Calculated properties

When NiAs-type IrSb is calculated with r²SCAN, the bulk elastic modulus is 178 GPa.